Computed values

the reaction Ru(acac)2(CO)2* → Ru(acac)(CO)2* + acac* on Ru(0001) precovered with 5.7 NH per nm², 1.59 nm² cell, acac: acetylacetonate
functional: r2SCAN+rVV10//rev-vdW-DF2
remark: the same calculation in rev-vdW-DF2 missed its lab check on clean surfaces' barriers; DFT didn't follow the whole path
activation energy from the adsorbed reactant: 0.83 eV

TiO₂ (rutile), (100) film at +1% biaxial strain, space group Pnn2, the ideal rutile cell's axes, single domain at 0 K and fixed strain
functional: PBEsol
remark: the same calculation in r2SCAN+rVV10 missed its lab check; functionals disagree on whether it's polar; the cell is polar, so this may be a frozen ferroelectric's response; undoped rutile TiO2 comes out much too soft
effective dielectric constant perpendicular to the film plane over a ±1 MV/cm field range: 299
change in out-of-plane polarization from 0 to 1 MV/cm: 26.41 μC cm⁻²
out-of-plane energy storage density at 1 MV/cm: 11.46 J/cm³

α-cristobalite SiO₂(101) surface with 4.9 single silanol groups per nm², Si atom (in C2H6Si; bonded to 2 C, and to O of the surface) of the adsorbed product of the step O-SiMe2(NMe2)* + H → O-SiMe2* + HNMe2 (earlier: SiMe2(NMe2)2 binds at O-H and loses NMe2 as HNMe2), coverage = 0.61/nm2
functional: r2SCAN ΔSCF on r2SCAN+rVV10 geometries
remark: its lab check passed, but had no case like this; the product may have lower forms
Si 2p3/2 XPS binding energy referred to the vacuum level of the surface before adsorption and calibrated to a single measured peak: 106.98 eV
Si 2p3/2 core-level shift with respect to the substrate line: -1.66 eV
Si 2p3/2 XPS shift due to initial-state effects, measured from the substrate's own peak: -1.27 eV
relaxation contribution to the Si 2p3/2 chemical shift with respect to the substrate peak: -0.39 eV

NiAl in Pm-3m, Cu migration by the vacancy mechanism, on Ni's site, paired with a vacancy of Ni
functional: optB86b-vdW on r2SCAN geometries
remark: the same calculation in r2SCAN missed its lab check; an upper bound
diffusion activation energy at constant vacancy concentration: 2.51 eV

HfAl₂O₅ with an amorphous structure, reaction Al-O + HF → Al-F + H-O of one molecule with one Al-O bond, single typical site: bond length 1.84 Å, Al under attack with 6 O neighbors, departing O with 3 Al neighbors and angles to the bond of 98° and 105°
functional: r2SCAN+rVV10
remark: this method missed its lab check on reaction energies; a learned potential made the glass; other bonds change too; the search is unsure in glasses with a metal; the molecule splits at another bond first; the attacked bond doesn't fully break
G(products) − G(reactants) at 25 °C with each gas at 1 bar: 0.23 eV
G(products) − G(reactants) at 400 °C with each gas at 1 bar: 0.83 eV
G(products) − G(reactants) at 900 °C with each gas at 1 bar: 1.61 eV

gas-phase reaction P(OEt)3 + NH3 → P(NH2)(OEt)2 + EtOH
functional: r2SCAN-D4//PBE0-D3(BJ)
remark: not checked against measurements
reaction enthalpy change, ΔH_rxn (298 K): 40.5 kJ mol⁻¹

SnH₂(NCO) + H channel of gas-phase SnH₃(NCO) dissociation
functional: CCSD(T)//ωB97X-D3(BJ)
remark: not checked against measurements
energy required to break the bond at T = 0 K: 3.19 eV

HfSiO4 in I41/amd, vacancy of O next to a vacancy of O, charge +1, spin 1/2, about C2v symmetry, nucleus: Si with 2 O at 1.66 Å, with the most spin
functional: HSE06
remark: the isotropic part lacks core polarization
²⁹Si Fermi contact term: 54.7 MHz
axial spin-dipolar term b of the ²⁹Si A-tensor (A∥ = a_iso + 2b): -38.9 MHz

zinc and titanium co-doped GaN, hexagonal BN-like polymorph with planarity enforced, 16.7% and 16.7% of cation sites respectively, zero external stress, random alloy modelled by one Ga₃₂Zn₈Ti₈N₄₈ SQS
functional: r2SCAN+rVV10
average volume per cation: 22.33 Å³
unit-cell c/a ratio: 1.377

clean Si(111)-2×2 with adatoms, neutral In atom on Si's site, 1.54 nm² cell
functional: r2SCAN+rVV10
remark: the reference has a trapped carrier, so it depends on that one's depth
mean length of the In atom's bonds to the host (in an adatom's place): 2.77 Å
mean length of the In atom's bonds to the host (in the top atomic layer (a site that bears an adatom)): 2.64 Å
mean length of the In atom's bonds to the host (in the top atomic layer (a threefold site)): 2.48 Å
average bond length between In in the second atomic layer and its host neighbors: 2.56 Å
avg. In-host bond length (In in atomic layer 3): 2.56 Å
mean In-host bond distance (In in the 6th atomic layer): 2.52 Å

cerium-doped tetragonal-phase ZrO₂ (P42/nmc), doping level 6.25% of cation sites, lattice-matched to the polar phase's (001) plane under 0% biaxial strain, own minimum-energy orientation, cation disorder from a single Zr₃₀Ce₂O₆₄ SQS
functional: r2SCAN+rVV10
mean Born charge of cerium: 5.42 e
mean Born charge of zirconium: 5.46 e
mean Born charge of oxygen: -2.73 e

gaseous H2O, name: water
functional: ωB97M-V//ωB97X-D3(BJ)
vertical ionisation energy (VIE): 12.65 eV

gaseous Nb(NEt2), name: (diethylamido)niobium
functional: B2GP-PLYP-D3(BJ)//ωB97X-D3(BJ)
remark: the triplet is spin-contaminated, so the true gap may differ much
quintet-to-triplet electronic energy change: 0.41 eV

Ti(N(CH3)2)2(NH3)Cl2 adsorbed on N/Ti-terminated TiN(100)
functional: optB88-vdW//rev-vdW-DF2
remark: the same calculation in rev-vdW-DF2 missed its lab check
formation energy relative to Ti(s), CH₄(g), NH₃(g), HCl(g) and H₂(g): -4.83 eV

gaseous MgH(NMe2), name: (dimethylamido)hydridomagnesium
functional: B2GP-PLYP-D3(BJ)//ωB97X-D3(BJ)
remark: not checked against measurements
vertical ionisation energy (VIE): 7.52 eV
adiabatic ionization energy: 7.26 eV
EA (adiabatic): 0.24 eV
negative-ion vertical detachment energy: 0.80 eV

a-InGaZnO₄ model prepared by cooling at 270 K/ps, O atom (bonded to 1 In and 2 Ga; 3.06 Å from the defect) at an O vacancy holding one H (charge +1; as H on metal; the missing O was bonded to 1 In and 2 Ga; nearest metals Ga at 1.8 Å, Ga at 2.0 Å, In at 2.5 Å, In at 3.2 Å and Zn at 3.2 Å)
functional: r²SCAN
remark: such values missed their lab check; a learned potential made the glass; includes a lasting rearrangement of the glass
¹⁷O NMR quadrupolar coupling parameter C_Q: 5.61 MHz
quadrupolar asymmetry: 0.22

the reaction Si3H8* → SiH3SiHSiH3* + H* on Ni-terminated δ-Ni2Si(100) (axes b < a < c)
functional: harmonic transition-state theory on optB88-vdW//rev-vdW-DF2
remark: the same calculation in rev-vdW-DF2 missed its lab check on barriers; the barrier may be too low, as DFT didn't follow the whole path; it probably has a faster way to split
log₁₀ of the surface reaction probability per collision from the gas phase at 300 °C: 0.0

gas-phase reaction SiH3(StBu) → SiH3 + StBu
functional: r2SCAN-D4//PBE0-D3(BJ)
remark: not checked against measurements
BDE_298: 335.0 kJ mol⁻¹

amorphous In-Ga-Zn oxide (In:Ga:Zn = 5:1:3), In atom (bonded to 6 O; 2.59 Å from the defect) at interstitial H (charge +1; as a hydroxyl; nearest metals Zn at 2.3 Å, In at 2.6 Å, In at 2.7 Å, In at 2.7 Å and Zn at 3.0 Å)
functional: HSE06 on r2SCAN geometries
remark: such values missed their lab check, which had only other elements; a learned potential made the glass
¹¹⁵In nuclear quadrupole coupling constant (C_Q): 75 MHz

the reaction Rh(EtCp)* + H* → Rh* + EtCpH* on Rh(211), EtCpH: 1-ethylcyclopentadiene
functional: rev-vdW-DF2
remark: this method missed its lab check; the saddle is only one stage's, and another may be higher; DFT didn't follow the whole path; the saddle is mainly another motion than the bond's breaking
activation energy Ea (reference: reactants adsorbed separately): 1.11 eV

NMe3 adsorbed on amorphous Si3N4 with 4.3 NH2 and 4.3 NH per nm², undissociated, 0.86 molecules/nm²
functional: r2SCAN+rVV10
remark: one small patch, and a learned potential made the glass; the surface is metastable, as it has a lower form
min. d(H···N), H-bond with surface N-H as the donor: 2.19 Å

the gas-phase dissociative ionization e⁻ + ZnEt(OMe) → ZnEt⁺ + OCH3 + 2 e⁻
functional: B2GP-PLYP-D3(BJ)//ωB97X-D3(BJ)
remark: not checked against measurements
thermochemical onset at 0 K: 10.60 eV

La-substituted polar orthorhombic Hf₀.₅Zr₀.₅O₂ with La on 12.5% of cation sites and 3.12% of the O sites vacant to compensate it, (001) epitaxial film, +2% biaxial strain, alloy modeled by one Hf₁₄Zr₁₄La₄O₆₂ SQS
functional: r2SCAN+rVV10
remark: the polar phase is strongly distorted
average volume per cation: 35.82 Å³
⟨δ_polar⟩ of the anions from fluorite sites: 0.194 Å
mean biaxial stress (tension positive): 6.6 GPa

Be₅Zr in P6/mmm, No. 191, r2SCAN lattice parameters and atomic positions
functional: PBEsol + Boltzmann transport with a constant mean free path
remark: the same calculation in r2SCAN missed its lab check
ordinary low-field Hall coefficient RH for B ∥ a at 295 K (negative for electrons): 7.37 ×10⁻¹⁰ m³/C
ordinary Hall coefficient R0 in the low-field limit (T = 295 K, H ∥ c, negative for electrons): 8.90 ×10⁻¹⁰ m³/C
ordinary Hall effect (OHE) coefficient averaged over orientations at 295 K (weak field, negative for electrons): 7.88 ×10⁻¹⁰ m³/C